Simulation summary

the reaction CCCH2CH2CHO* + O* → CCCH2CH2CO* + OH* on Ir(100) was studied in RPBE//rev-vdW-DF2 (remark: not checked against measurements), where its energy of reaction with all species adsorbed separately equals -0.82 eV. the surface step Si2H6* + Cl* → SiH3SiH2* + HCl* on the Si-terminated CoSi2(111) surface carrying 9.0 preadsorbed Cl per nm² (surface cell area 1.12 nm²) was studied in r2SCAN+rVV10//rev-vdW-DF2 (remark: not checked against measurements; the surface itself rearranges; the layer rearranges into a higher form than its reference, and a lower one may exist; an adsorbed state may be short-lived; may include a further rebuilding of the surface), where its energy of reaction with all species adsorbed separately equals 0.14 eV. Within RPBE//rev-vdW-DF2, c-[CCH2CHCHCCHCHCH]* + O* → c-[CCHCHCHCCHCHCH]* + OH* on Rh(100) (remark: not checked against measurements) is found to have an energy of reaction with all species adsorbed separately of -0.23 eV. Within r2SCAN+rVV10//rev-vdW-DF2, the reaction TiF4* + SiCl3* → TiF3* + SiCl3F* on Si/Ti-terminated C54-TiSi2(131) (axes a < b < c) (remark: this method puts whole depositions too far uphill) is found to have an energy of reaction with all species adsorbed separately of 1.03 eV. Within rev-vdW-DF2, the surface step Ni(CH2CHCH2)* + O* → Ni* + CH2CHCH2O* on a Ni(111) surface (remark: this method puts whole depositions too far uphill) is found to have an energy of reaction with all species adsorbed separately of 0.80 eV. Within optB88-vdW//rev-vdW-DF2, Si3H8* → SiH3SiH2* + SiH3* over NiSi(111) terminated by Ni and Si, CH2CHCH2 precoverage 1.7 nm⁻² (surface cell area 1.16 nm²) (remark: not checked against measurements) is found to have an energy of reaction with all species adsorbed separately of -1.26 eV. The etch step *Sn + *OH + HCl(g) → *Sn-Cl + H2O(g) (HCl turning OH into H2O; once the site has reacted with 1 HCl) on pristine rutile SnO2(110) (1.29 nm² surface cell) was studied in HSE06-D3(BJ)//r2SCAN+rVV10 (remark: not checked against measurements; sensitive to the slab's thickness), where its E(separated products) − E(separated reactants) equals 0.97 eV, its ΔE on going from isolated reactants to isolated products at the preferred site among those tested equals 0.02 eV and its E(adsorbed products) − E(separated reactants) equals -1.13 eV. the reaction Cu(dmap)2* + H* → Cu(dmap)* + Hdmap* on Al/Cu-terminated θ-CuAl2(101) (Hdmap: 1-dimethylamino-2-propanol, dmap: 1-dimethylamino-2-propoxide) was studied in r2SCAN+rVV10//rev-vdW-DF2 (remark: this method puts whole depositions too far uphill; a bond is so stretched that an adsorbate may be little more than its pieces), where its energy of reaction with all species adsorbed separately equals -0.58 eV. The reaction Si-H + HBr → Si-Br + H2 of one molecule with one Si-H bond in a-Si:H with 10 at.% H (H12Si108 model) (single Si–H bond (1.49 Å) chosen for a low TS energy, attacked Si with neighbours H at 1.49, Si at 2.37, Si at 2.42, Si at 2.48 Å, leaving H with 1 Si neighbours) was studied in r2SCAN on r2SCAN+rVV10 geometries (remark: the same calculation in r2SCAN+rVV10 missed its lab check on reaction energies; a learned potential made the glass; some cells of the glass have a lower form), where its net reaction energy (zero at infinitely separated molecule and glass, byproduct evolved as free gas, exothermic negative) equals -0.67 eV. the dissociation step *CHCCHCHO → *CCHCHO + *CH on the (111) facet of Pt was studied in optB88-vdW//rev-vdW-DF2 (remark: not checked against measurements), where its energy of reaction with all species adsorbed separately equals -0.65 eV. The ligand transfer F* + HBr → Br* + HF, which hands Br to a top Zr atom (originally bonded to 5 F and 3 O) on F-terminated m-ZrO2(-111) (18.0 F nm⁻²) (1.33 nm² surface cell) was studied in RPBE//r2SCAN+rVV10 (remark: not checked against measurements; the ligand ends on another atom; the starting site has a lower form; the surface is metastable, as it has a lower form), where its ΔE_reaction, most strongly bound state found to noninteracting products equals 0.14 eV. Within r2SCAN+rVV10//rev-vdW-DF2, the elementary step H2* → 2 H* on the Al/Ni-terminated (110) surface of NiAl bearing 4.3 preadsorbed N(CH3)2 per nm² (surface cell area 0.94 nm²) (remark: not checked against measurements) is found to have an energy of reaction with all species adsorbed separately of -1.06 eV. Within HSE06-D3(BJ)//r2SCAN+rVV10 with a ωB97M-V cluster correction, the etch step (*Si)SiH3 → *SiH + SiH2(g) (SiH2 leaving; once the site has reacted with 2 H2) on (100) surface of Si0.5Ge0.5 in the 2×1 reconstruction with one H at each end of every dimer (Si site (starting bonds H 1.48, H 1.48, H 1.49, Si 2.35 Å) whose 1.48 Å and 2.35 Å bonds are both broken, cell area 1.22 nm²) (remark: r2SCAN+rVV10 missed its lab check on desorption; may include the relief of strain in an etched pit; one random arrangement of the alloy) is found to have a reaction energy (products separated) of 2.54 eV. Within RPBE//r2SCAN+rVV10, the etch step *NH2 + *NH → *N + NH3(g) (NH3 forming from NH2 and a neighbouring NH; once the site has reacted with 3 HF) on unpassivated ZrN(100) surface (1.36 nm² surface cell) (remark: not checked against measurements; its electronic state is in doubt; the initial surface may have a lower form) is found to have an energy of reaction with the products at infinite separation of 0.22 eV and a reaction energy to the adsorbed products, before desorption of -0.73 eV. Within RPBE//rev-vdW-DF2, the dissociation of adsorbed CH3CH2OH into adsorbed CH3CH2O and H on Mo(110) at an EtCp precoverage of 2.3 nm⁻² (surface cell area 1.75 nm²) (remark: not checked against measurements) is found to have an energy of reaction with all species adsorbed separately of -1.16 eV. SiH3SiH2* → SiH3* + SiH2* on Si-terminated Mo3Si(110) with 14.8 preadsorbed Si atoms/nm² (surface cell area 1.35 nm²) was studied in RPBE//rev-vdW-DF2 (remark: not checked against measurements; the surface itself rearranges; an adsorbed state may be short-lived; the layer has a lower arrangement that the search missed), where its energy of reaction with all species adsorbed separately equals -0.48 eV. the reaction Me-amd* + O* → CH3NC(CH3)NCH2* + OH* on Cu(111) (Me-amd: N,N'-dimethylacetamidinate) was studied in RPBE//rev-vdW-DF2 (remark: not checked against measurements), where its energy of reaction with all species adsorbed separately equals 0.27 eV. Within r2SCAN+rVV10//rev-vdW-DF2, the surface reaction SiH3CH3* → SiH2CH3* + H* over CoSi(100) (Co/Si termination) at a Me-amd coverage of 3.2 per nm² (1.56 nm² cell, Me-amd: N,N'-dimethylacetamidinate) (remark: not checked against measurements; it may split as it lands; the layer rearranges into a lower form than its reference; the layer has a lower arrangement that the search missed; the slab's lower magnetic state isn't used) is found to have an energy of reaction with all species adsorbed separately of -0.12 eV. Within r2SCAN+rVV10, the reaction N-InMe2* + N2H4 → N-InMe(NHNH2)* + CH4 (co-reactant's ligand exchange; following N-H* + InMe3 → N-InMe2* + CH4; the grafted In is bonded to one N and two NH2 of the surface) on NH2/NH-terminated β-Si3N4(0001) (6.0 and 6.0 nm⁻², respectively) (1.50 nm² supercell) (remark: not checked against measurements) is found to have an E(separated products) − E(separated reactants) of -0.54 eV, a final-state energy with the by-product desorbed, referenced to the isolated reactants (best site found) of -0.96 eV, a ΔE_rxn from separated reactants to products still adsorbed on the surface of -0.74 eV and a ΔE for desorption of the volatile product of 0.21 eV. the reaction Zr(cyclo[CCHCHCHCH])(Cp)* → Zr(Cp)* + cyclo[CCHCHCHCH]* on Al-terminated D023-ZrAl3(110) was studied in optB88-vdW//rev-vdW-DF2 (remark: this method puts whole depositions too far uphill; an adsorbate's ring lies on the surface, and has nearly left its metal), where its energy of reaction with all species adsorbed separately equals 0.14 eV. Within HSE06-D3(BJ)//r2SCAN+rVV10, the reaction O-H* + O-Ti(OiPr)3* → (O)2Ti(OiPr)2* + iPrOH (later ligand exchange; following O-H* + Ti(OiPr)4 → O-Ti(OiPr)3* + iPrOH; the grafted Ti is bonded to two O and one OH of the surface) on hydroxylated monoclinic HfO2(001), with 7.6 bridging OH per nm² (1.06 nm² supercell) (remark: not checked against measurements) is found to have an energy of the separated products relative to the initial state of 1.62 eV, a reaction energy to separated products at the most favourable site found of 0.97 eV, a reaction energy to the adsorbed products, before desorption of 0.19 eV and a ΔE for desorption of the volatile product of 1.43 eV. The ligand transfer F* + CH3COCl → Cl* + CH3COF, which hands Cl to a top Zn atom (originally bonded to 4 F and 1 O) on fluorinated wurtzite ZnO(10-10), with 11.9 F per nm² (1.34 nm² cell) was studied in r2SCAN+rVV10 (remark: not checked against measurements; the surface is metastable, as it has a lower form), where its E_rxn, isolated reactants to isolated products equals -0.71 eV, its reaction energy to the adsorbed products, referenced to the separated reactants, excluding desorption equals -1.13 eV and its desorption energy of the gaseous reaction product equals 0.42 eV. The reaction SiH2Cl2 → SiH2Cl* + Cl* (dissociative adsorption) on bare Ta(110) (1.23 nm² cell) was studied in r2SCAN+rVV10 (remark: not checked against measurements), where its reaction energy ΔE, separated reactants → product, at the most favorable site found equals -4.17 eV. the decomposition of surface-bound C2H6 to 2 surface-bound CH3 fragments on aluminum/ruthenium-terminated RuAl(110) was studied in optB88-vdW//rev-vdW-DF2 (remark: not checked against measurements), where its energy of reaction with all species adsorbed separately equals 0.35 eV. the reaction Ru(dmpd)2* + O* → Ru(dmpd)* + CH3C(CH2)CHC(CH3)CH2O* on Ru(10-11) (dmpd: 2,4-dimethylpentadienyl) was studied in r2SCAN+rVV10//rev-vdW-DF2 (remark: this method puts whole depositions too far uphill), where its energy of reaction with all species adsorbed separately equals -2.99 eV. the surface reaction Al(N(CH3)2)2Cl(ads) → Al(N(CH3)2)Cl(ads) + N(CH3)2(ads) on Ni2Al3(10-11) with Al termination was studied in optB88-vdW//rev-vdW-DF2 (remark: this method puts whole depositions too far uphill), where its energy of reaction with all species adsorbed separately equals 0.29 eV. Within HSE06-D3(BJ)//r2SCAN+rVV10, the etch step (*C)2SiH2 + H(g) → (*C)SiH2• + *CH (H• breaking the Si-C back bond, from the C side; once the site has reacted with 1 H2) on 4H-SiC(0001), with one H on each top Si atom (0.98 nm² cell) (remark: not checked against measurements; on the hexagonally stacked one of this polytype's two terraces) is found to have a ΔE_rxn (separated reactants → product, best site found) of -0.46 eV. the reaction Si3H8* → SiH3SiH2* + SiH3* on Si-terminated tetragonal MoSi2(112) precovered with 8.1 Cl per nm² (1.24 nm² cell) was studied in r2SCAN+rVV10//rev-vdW-DF2 (remark: not checked against measurements; the surface itself rearranges; the layer rearranges into a higher form than its reference, and a lower one may exist; the layer has a lower arrangement that the search missed; may include a further rebuilding of the surface), where its energy of reaction with all species adsorbed separately equals 0.86 eV. The etch step (*Ge)GeCl3 → *GeCl + GeCl2(g) (GeCl2 leaving) on H-terminated Ge(111) (one H per surface Ge atom) (1.25 nm² surface cell) was studied in HSE06-D3(BJ)//r2SCAN+rVV10 with a ωB97M-V cluster correction (remark: not checked against measurements), where its reaction energy to the adsorbed products, before desorption equals 0.54 eV. SiClF3(a) → SiF3(a) + Cl(a) on Si-terminated t-WSi2(112) predosed to a coverage of 9.6 F atoms/nm² (surface cell area 1.24 nm²) was studied in r2SCAN+rVV10//rev-vdW-DF2 (remark: not checked against measurements; the surface itself rearranges; the layer rearranges into a higher form than its reference, and a lower one may exist; an adsorbed state may be short-lived; may include a further rebuilding of the surface), where its energy of reaction with all species adsorbed separately equals 0.38 eV. Within RPBE//rev-vdW-DF2, Al(CH3)3* → Al(CH3)2* + CH3* over IrAl(110) terminated by Al and Ir, PF3 precoverage 2.9 nm⁻² (surface cell area 1.02 nm²) (remark: this method puts whole depositions too far uphill; a bond is so stretched that an adsorbate may be little more than its pieces; an adsorbed state may be short-lived) is found to have an energy of reaction with all species adsorbed separately of -0.91 eV. the fragmentation CH3OH(a) → CH3(a) + OH(a) on (210)-oriented HfSi with silicon termination (axis convention b < c < a) was studied in rev-vdW-DF2 (remark: not checked against measurements), where its energy of reaction with all species adsorbed separately equals -0.79 eV.